Simulation summary

## rhombohedral Ba$_{7}$Pt(BO$_{3}$)$_{6}$ (R-3)
r2SCAN results
rms vibrational amplitude of oxygen in the c direction at 298 K: 0.099 Å
rms thermal displacement of O atoms normal to the c axis at 298 K: 0.106 Å

## monoclinic CaVF$_{4}$ (C2/c)
r²SCAN+U results
rms displacement u$_{rms}$ of Ca along [100] at T = 298 K: 0.085 Å
b-axis RMS displacement of Ca at 298 K: 0.079 Å
rms vibrational amplitude of calcium in the c direction at 298 K: 0.081 Å
rms displacement u$_{rms}$ of V along [100] at T = 298 K: 0.073 Å
b-axis RMS displacement of V at 298 K: 0.081 Å
rms vibrational amplitude of vanadium in the c direction at 298 K: 0.079 Å